Computed values

Calculations on Sn2InAu4Sb [Pmm2, no. 25] with r2SCAN+D3(BJ)-ATM (remark: doubtful: the cell and its end members may not have kept one structure) yield an energy of mixing from Au4In3Sb and Au4Sn3Sb in the Pmm2 structure of 3.396 meV/atom.